When an intermediate of the vapour-phase ligand exchange RhCl3 + Al(N(CH3)2)3 -> Rh(N(CH3)2)Cl2 + Al(N(CH3)2)2Cl (S = 0, new bonds formed and old bonds not yet broken) is calculated with PW6B95-D3(BJ)//ωB97X-D3(BJ) (remark: not checked against measurements; a ground state's spin is unsure), the enthalpy change from the free reactants at 298 K is -359.2 kJ mol⁻¹.
We ran ωB97M-V//ωB97X-D3(BJ) on the reactant complex of the gas-phase insertion SiH(N(CH3)2)3 + GeH2 → CH3N(CH3)Si(GeH3)(N(CH3)2)N(CH3)CH3 (singlet) (remark: not checked against measurements) and found that its enthalpy change from the free reactants at 298 K is -95.9 kJ mol⁻¹.
When the reactant complex of the gas-phase oxidative addition Rh(MeCp) + CH4 → RhH(MeCp)(CH3) (triplet spin state) is calculated with ωB97M-V//ωB97X-D3(BJ) (remark: not checked against measurements), the enthalpy change from the free reactants at 298 K is -38.3 kJ mol⁻¹.
We ran ωB97M-V//ωB97X-D3(BJ) on an intermediate in the gas-phase exchange of ligands between ReF6 and BCl3 to give ReClF5 and BCl2F (2S+1 = 2, both reacting bonds (old and new) present) (remark: not checked against measurements; strong spin-orbit coupling is left out) and found that its enthalpy change from the free reactants at 298 K is 47.1 kJ mol⁻¹.
When the reactant complex of the gas-phase ligand exchange ScBr3 + SiH2I2 → ScBr2I + SiH2BrI (singlet) is calculated with r²SCAN-D4//ωB97X-D3(BJ) (remark: not checked against measurements), the enthalpy change from the free reactants at 298 K is -67.6 kJ mol⁻¹.
When the reactant-side complex along the gas-phase abstraction path from TaI5 + GeH3 to TaI4 + GeH3I (doublet state) is calculated with ωB97M-V//ωB97X-D3(BJ) (remark: not checked against measurements; strong spin-orbit coupling is left out), the enthalpy change from the free reactants at 298 K is -25.5 kJ mol⁻¹.
When the reactant complex of the gas-phase ligand exchange Cu(dmap)2 + Al(CH3)2Cl → Cu(dmap)Cl + Al(dmap)(CH3)2 (doublet; dmap: 1-dimethylamino-2-propoxide) is calculated with PW6B95-D3(BJ)//ωB97X-D3(BJ) (remark: not checked against measurements), the enthalpy change from the free reactants at 298 K is -195.2 kJ mol⁻¹.
We ran r²SCAN-D4//ωB97X-D3(BJ) on the product complex of the gas-phase protolysis Ta((CH3)3CN)(N(CH3)2)3 + CH3CH(CH3)OH → Ta(CH3CH(CH3)O)((CH3)3CN)(N(CH3)2)2 + HN(CH3)2 (S = 0) (remark: not checked against measurements) and found that its enthalpy change from the free reactants at 298 K is -116.8 kJ mol⁻¹.
We ran r²SCAN-D4//ωB97X-D3(BJ) on the reactant complex of the gas-phase ligand exchange VCl4 + AlH(CH3)2 → VHCl3 + Al(CH3)2Cl (doublet) (remark: not checked against measurements) and found that its enthalpy change from the free reactants at 298 K is -23.6 kJ mol⁻¹.
When the product complex of the gas-phase abstraction Ru(C2H5)Cp(CO)2 + O → Ru(C2H4)Cp(CO)2 + OH (triplet) is calculated with PBE0-D3(BJ)//ωB97X-D3(BJ) (remark: not checked against measurements), the enthalpy change from the free reactants at 298 K is -147.1 kJ mol⁻¹.
When the pre-reaction complex of the gas-phase insertion CoCl2 + SiF2 → Co(SiClF2)Cl (2S + 1 = 4) is calculated with r²SCAN-D4//ωB97X-D3(BJ) (remark: not checked against measurements), the enthalpy change from the free reactants at 298 K is -61.9 kJ mol⁻¹.
When the reactant complex of the gas-phase reaction Mo(N(CH3)2)4 + C6H5OH → Mo(OC6H5)(N(CH3)2)3 + HN(CH3)2 (singlet; second reactant: a molecular model of a phenolic hydroxyl; surface modeled: an oxidised carbon mask, or a resist) is calculated with PBE0-D3(BJ)//ωB97X-D3(BJ) (remark: not checked against measurements), the enthalpy change from the free reactants at 298 K is -35.5 kJ mol⁻¹.
We ran PW6B95-D3(BJ)//ωB97X-D3(BJ) on the reactant complex of the gas-phase reaction CoCp(CO) + Si(OH)3(Si(OH)3) → Co(Si(OH)3)2Cp(CO) (triplet; second reactant: a molecular model of an oxygen vacancy, which is an Si-Si bond; surface modeled: silica) (remark: not checked against measurements) and found that its enthalpy change from the free reactants at 298 K is -48.2 kJ mol⁻¹.
We ran ωB97M-V//ωB97X-D3(BJ) on the reactant complex of the gas-phase ligand exchange MoO2F2 + Al(N(CH3)2)3 → MoO2(N(CH3)2)F + Al(N(CH3)2)2F (S = 0) (remark: not checked against measurements) and found that its enthalpy change from the free reactants at 298 K is -154.2 kJ mol⁻¹.
When an intermediate in the gas-phase exchange of ligands between Nb(CH3)Cl4 and Al(CH3)3 to give Nb(CH3)2Cl3 and Al(CH3)2Cl (S = 0, new bonds formed and old bonds not yet broken) is calculated with PW6B95-D3(BJ)//ωB97X-D3(BJ) (remark: not checked against measurements), the enthalpy change from the free reactants at 298 K is -54.6 kJ mol⁻¹.
We ran PW6B95-D3(BJ)//ωB97X-D3(BJ) on the product complex of the gas-phase protolysis Sc(MeCp)3 + HI → Sc(MeCp)2I + MeCpH (singlet; MeCpH: 1-methylcyclopentadiene) (remark: not checked against measurements) and found that its enthalpy change from the free reactants at 298 K is -142.7 kJ mol⁻¹.
When the reactant complex of the gas-phase abstraction Rh(EtCp)(chd) + CH3 → Rh(cyclo[C(CH2CH2)CHCHCHCH])(chd) + CH4 (doublet; chd: 1,3-cyclohexadiene) is calculated with PBE0-D3(BJ)//ωB97X-D3(BJ) (remark: not checked against measurements), the enthalpy change from the free reactants at 298 K is -5.7 kJ mol⁻¹.
When the reactant complex of the gas-phase insertion ReCl5 + SiH2 → Re(SiH2Cl)Cl4 (triplet) is calculated with r²SCAN-D4//ωB97X-D3(BJ) (remark: not checked against measurements; strong spin-orbit coupling is left out), the enthalpy change from the free reactants at 298 K is -121.7 kJ mol⁻¹.
We ran PBE0-D3(BJ)//ωB97X-D3(BJ) on the product complex of the gas-phase reaction Ta(N(CH3)2)5 + Si2H6 → Ta(N(CH3)2)4(SiH3) + SiH3N(CH3)2 (silylation) (S = 0) (remark: not checked against measurements) and found that its enthalpy change from the free reactants at 298 K is 0.5 kJ mol⁻¹.
We ran r²SCAN-D4//ωB97X-D3(BJ) on the reactant complex of the gas-phase abstraction Rh(Me-amd)(CO)2 + Cl → Rh(CH3NC(CH3)NCH2)(CO)2 + HCl (doublet; Me-amd: N,N'-dimethylacetamidinate) (remark: not checked against measurements) and found that its enthalpy change from the free reactants at 298 K is -186.9 kJ mol⁻¹.